| Crystal | Case | Functional | E_vac − E_CBM [eV] |
|---|---|---|---|
| Cu2SnBr6 | sheet | GGA-PBEsol | 5.45 |